The (100) surface of Ga5AsSb4 (Imm2) (8.7 Å film) was studied in PBE, where its surface energy σ equals 0.5 J m-2.
A neutral Si-site vacancy in MnSiO4 (Cmmm) (36-atom host supercell) was studied in LDA, where its total spin magnetic moment of the cell equals 0.000 Bohr magnetons and its highest spin magnetic moment among all atomic sites equals 2.255 Bohr magnetons.
Co3Rh (P-6m2) was studied in PBE, where its electronic density of states near the Fermi level (within about 0.4 eV) equals 1.044 states/eV per atom, its spin polarisation in the vicinity of the Fermi level equals -32.52 % and its highest spin magnetic moment among all atomic sites equals 1.826 Bohr magnetons.
Within r2SCAN, a Zn-on-In substitution in Al3GaInAs5 (R3m) (site fraction 1/4) is found to have an energy of substitution of 0.3 eV.
Within PBE, Si substituting for As in In3N2As (P63mc) (16.7% Si) (remark: doubtful) is found to have a total spin magnetic moment of the cell of 0.309 Bohr magnetons and a highest spin magnetic moment among all atomic sites of 0.043 Bohr magnetons.
The (001) surface of FeB (Pnma) (7.9 Å film) was studied in optB88-vdW, where its computed E_gap equals 0.0 eV. As measured, bulk FeB (Pnma) has a band gap of 0 eV (a metal, no gap).
Within PBE, a neutral Al-site vacancy (site 3 of 4) in Al4N3P (Pm) (biaxially strained by +1.5% in the (001) plane (ordered-cell indices), supercell of 32 atoms, chemical potentials of the pure elements) is found to have a ΔE_f of 4.7 eV.
A neutral W vacancy (next to 6 S) in WSeS (P-3m1) (36-atom cell, from the pure elements) was studied in PET-MAD-S 1.6 (machine-learned potential) (remark: doubtful: it includes the strain energy of another functional's geometry), where its ΔE_f equals 5.5 eV.
Ga2InAlSb4 (Pm) was studied in PBEsol+D3(BJ) (remark: doubtful: it includes the strain energy of another functional's geometry), where its mixing enthalpy with respect to Pmn21 InGaSb2 and Pmn21 AlGaSb2 equals 3.110 meV atom⁻¹.
Within MACE-MPA-0 (machine-learned potential), Nb3SrBa2O9 (P-3m1) is found to have a polycrystalline shear wave velocity of 3.413 km/s and an elastic Debye temperature θ_D of 470.6 K.
Within SevenNet-l3i5+D3(BJ) (machine-learned potential), a neutral P vacancy in Al4SbPAs2 (Pm) (32-atom cell, from the pure elements) is found to have a ΔE_f of 3.6 eV.
Within MACE-MPA-0 (machine-learned potential), FeAgAs (P4/nmm) is found to have a C44 of 17.40 GPa, a Poisson's ratio (Voigt–Reuss–Hill average) of 0.380, a v_L (polycrystal) of 4.160 km/s, a polycrystalline shear wave velocity of 1.832 km/s and an elastic Debye temperature θ_D of 247.3 K.
Within MS2, the (0001) surface of hcp Al (t_film = 7.0 Å) (remark: doubtful) is found to have an electronic density of states near the Fermi level (within about 0.2 eV) of 0.301 states/eV per atom.
A neutral Si vacancy (site 1 of 2) in InSi2VO8 (I-4m2) (36-atom cell) was studied in PBE, where its computed largest gap near E_F equals 0.686 eV and its computed highest occupied to lowest unoccupied eigenvalue gap equals 0.686 eV.
MoHf2WS5Se3 (Pm) was studied in optB88-vdW, where its electronic density of states near the Fermi level (within about 0.4 eV) equals 0.543 states/eV per atom and its mixing enthalpy with respect to Pm WMo3S5Se3 and Pm WHf3S5Se3 equals 57.68 meV atom⁻¹.
The (10-11) surface of TiO2 (P3121) (t_film = 7.8 Å) was studied in LDA+U, where its ionization energy equals 8.1 eV. Experimentally, TiO2 (phase not stated) has an ionisation energy of 7.3 eV.
Within PBE+D3(BJ), GaInS2 (P-3m1) is found to have an enthalpy of formation of -0.6 eV per atom.
Within PBEsol+D3, a 2D form of Bi2Sb2SeSTe4 (remark: doubtful) is found to have a CBM depth below vacuum of 5.0 eV.
Within PW91, a neutral O-site vacancy (next to 1 Ir and 2 Ti) in IrTiO4 (Cmmm) (24-atom simulation cell, with respect to the elemental phases) (remark: doubtful: it includes the strain energy of another functional's geometry) is found to have a ΔE_f of 3.7 eV.
Within LDA, a 2D form of SnZrSeS3 is found to have a computed E_gap of 0.0 eV.
Within PBE+D3(BJ), the (0001) surface of Bi3Na (P63/mmc) (t_film = 11.2 Å) is found to have an electronic density of states near the Fermi level (within about 0.2 eV) of 0.653 states/eV per atom.
A neutral C interstitial in CuAl2 (P-3m1) (27-site supercell, μ_Al at the Al-rich limit) was studied in PBE+D3(BJ) (remark: doubtful: it includes the strain energy of another functional's geometry), where its ΔE_f equals 1.5 eV.
Within PBEsol, the (010) surface of Sn2SiGe3 (Cm) (H-terminated 8.4 Å slab) is found to have a CBM depth below vacuum of 3.6 eV.
Within r2SCAN, a P-on-S substitution (next to 1 Zn) in ZnMgY4S8 (F-43m) (with 6.25% phosphorus) is found to have an a-axis length of 11.07 angstrom, an average distance from the dopant site to its nearest neighbor of 2.359 angstrom and a relative change in mean atomic volume of 0.508 %.